DFT results

TaNb<sub>2</sub>N<sub>3</sub> [C2/m], pressurized to 2.5 GPa by revPBE → electronic density of states near the Fermi level (within about 0.4 eV) 0.415 states/eV per atom
NbSn<sub>3</sub>S<sub>8</sub> [P-6m2], fixed NbMo<sub>3</sub>S<sub>8</sub> cell by PBE+D3(BJ) → electronic density of states near the Fermi level (within about 0.4 eV) 0.414 states/eV per atom
WMoN<sub>2</sub> [Cc], biaxially strained by +1.5% in the (010) plane, cell otherwise fixed by DFT (r2SCAN) → electronic density of states near the Fermi level (within about 0.4 eV) 0.321 states/eV per atom, total energy per atom referenced to zero strain 12.15 meV per atom, average in-plane normal stress (+ tensile, − compressive) 12.62 GPa
W3VS4Se4 [P-6m2] by PBE+D3(BJ) → electronic density of states near the Fermi level (within about 0.4 eV) 0.218 states/eV per atom, degree of spin polarisation around E<sub>F</sub> -24.08 %, largest on-site spin moment 0.639 Bohr magnetons
HfSnS4 [C2/m] by DFT (LDA) → electronic density of states near the Fermi level (within about 0.4 eV) 0.150 states/eV per atom
NbWMo2S8 [P3m1], +2.25% biaxial strain in the (0001) plane by DFT (r2SCAN) (remark: doubtful: the average over energy may be far from the value at the Fermi level itself, and can even change the other way) → electronic density of states near the Fermi level (within about 0.4 eV) 0.187 states/eV per atom
HgBa<sub>2</sub>Ca<sub>2</sub>Pd<sub>3</sub>O<sub>8</sub> [P4/mmm], fixed HgBa<sub>2</sub>Ca<sub>2</sub>Cu<sub>3</sub>O<sub>8</sub> cell by DFT-PBEsol (remark: doubtful) → electronic density of states near the Fermi level (within about 0.4 eV) 0.239 states/eV per atom
ZrOs2 [P63/mmc], at 4.5 GPa by DFT-PBEsol → electronic density of states near the Fermi level (within about 0.4 eV) 0.885 states/eV per atom
Al6N3PAs2 [Cm], -1.5% uniaxial strain along [001] by DFT-PBEsol → electronic density of states near the Fermi level (within about 0.4 eV) 0.032 states/eV per atom, total energy per atom referenced to zero strain 1.314 meV per atom, uniaxial stress (+ tensile, − compressive) -1.820 GPa
Mo<sub>7</sub>RuN<sub>8</sub> [P-3m1], biaxially strained by -1.5% in the (0001) plane, cell otherwise fixed by DFT (r2SCAN) → electronic density of states near the Fermi level (within about 0.4 eV) 0.438 states/eV per atom
nickel antimonide sulfide [P2<sub>1</sub>3], (001)-plane biaxial strain: +2.4% by DFT (r2SCAN) → electronic density of states near the Fermi level (within about 0.4 eV) 0.429 states/eV per atom
InLiO [P4/mmm] by rSCAN → electronic density of states near the Fermi level (within about 0.4 eV) 0.130 states/eV per atom
V<sub>3</sub>Ti<sub>2</sub>Ge<sub>3</sub> [P6<sub>3</sub>/mcm], fixed Hf<sub>3</sub>Ti<sub>2</sub>Ge<sub>3</sub> cell by DFT-PBE → electronic density of states near the Fermi level (within about 0.4 eV) 0.969 states/eV per atom, degree of spin polarisation around E<sub>F</sub> 14.91 %, largest on-site spin moment 0.952 Bohr magnetons
WMo<sub>3</sub>N<sub>4</sub> [Cmce] by AM05 (remark: doubtful: the cells may differ in a second way, such as a distortion that only some of them made, so their differences needn't come from the stated change) → electronic density of states near the Fermi level (within about 0.4 eV) 0.451 states/eV per atom, relative energy E<sub>rel</sub> (reference: P63mc ordering) 5.912 meV per atom
ZrHf<sub>2</sub>TaSi<sub>8</sub> [C222], fixed ZrTi<sub>2</sub>TaSi<sub>8</sub> cell by DFT-PBE → electronic density of states near the Fermi level (within about 0.4 eV) 0.241 states/eV per atom
Hf<sub>2</sub>TaTiO<sub>8</sub> [Pmm2] by WC (remark: doubtful) → electronic density of states near the Fermi level (within about 0.4 eV) 0.256 states/eV per atom, degree of spin polarisation around E<sub>F</sub> 74.82 %
HfSiW<sub>2</sub>O<sub>10</sub> [Pmm2] by DFT-PBE (remark: doubtful) → electronic density of states near the Fermi level (within about 0.4 eV) 0.079 states/eV per atom
Nb7Co6 [R-3m], +0.5% uniaxial strain along [0001] by DFT-PBEsol → electronic density of states near the Fermi level (within about 0.4 eV) 1.074 states/eV per atom, total energy per atom referenced to zero strain 0.302 meV per atom, uniaxial stress (+ tensile, − compressive) 1.458 GPa
HfZrTa<sub>3</sub>NbC<sub>6</sub> [Cm], under uniaxial strain of +0.75% in the [001] direction by DFT (r2SCAN) → electronic density of states near the Fermi level (within about 0.4 eV) 0.288 states/eV per atom, total energy per atom referenced to zero strain 0.956 meV per atom, uniaxial stress (+ tensile, − compressive) 3.675 GPa
TaW<sub>3</sub>S<sub>6</sub>Te<sub>2</sub> [P3m1], under uniaxial strain of +1.5% in the [1-100] direction by PBE+D3(BJ) (remark: doubtful) → electronic density of states near the Fermi level (within about 0.4 eV) 0.248 states/eV per atom
SnZnS<sub>2</sub> [P4mm], pressurized to 2 GPa by DFT (LDA) (remark: doubtful) → electronic density of states near the Fermi level (within about 0.4 eV) 0.216 states/eV per atom
Ni3O4 [Fd-3m] by optB88-vdW → electronic density of states near the Fermi level (within about 0.4 eV) 0.619 states/eV per atom
Mo<sub>3</sub>AlC<sub>2</sub> MAX phase by AM05 → electronic density of states near the Fermi level (within about 0.4 eV) 0.730 states/eV per atom
Mn<sub>2</sub>CoNi [Pmmm], (010)-plane biaxial strain: +2.4% by DFT-PBE (remark: doubtful: the average over energy may be far from the value at the Fermi level itself, and can even change the other way) → electronic density of states near the Fermi level (within about 0.4 eV) 1.268 states/eV per atom, degree of spin polarisation around E<sub>F</sub> -10.35 %
ZrV<sub>2</sub>TaSi<sub>8</sub> [C222] by DFT (r2SCAN) → electronic density of states near the Fermi level (within about 0.4 eV) 0.335 states/eV per atom
W<sub>3</sub>NbS<sub>8</sub> [P-6m2], biaxially strained by +3% in the (0001) plane, cell otherwise fixed by LDA+SOC (remark: doubtful) → electronic density of states near the Fermi level (within about 0.4 eV) 0.193 states/eV per atom
YTaFe<sub>4</sub> [P-6m2], ferromagnetic order by DFT-PBE → electronic density of states near the Fermi level (within about 0.4 eV) 0.999 states/eV per atom, degree of spin polarisation around E<sub>F</sub> -11.45 %, largest on-site spin moment 1.901 Bohr magnetons
Ti<sub>4</sub>SeTe<sub>7</sub> [P3m1], fixed Mo<sub>4</sub>SeTe<sub>7</sub> cell by rev-vdW-DF2 → electronic density of states near the Fermi level (within about 0.4 eV) 0.834 states/eV per atom
SnFeGe [Ima2], spin polarization neglected by LDA (VWN) (remark: doubtful) → electronic density of states near the Fermi level (within about 0.4 eV) 0.972 states/eV per atom
Co3PtSi8 [Pmmm] by revPBE → electronic density of states near the Fermi level (within about 0.4 eV) 0.286 states/eV per atom
Ru3RhCo2Al6 [Cm], -1.2% biaxial strain in the (001) plane by DFT-PBE (remark: doubtful) → electronic density of states near the Fermi level (within about 0.4 eV) 0.473 states/eV per atom
Co3S4 [Fd-3m] by LAK → electronic density of states near the Fermi level (within about 0.4 eV) 0.687 states/eV per atom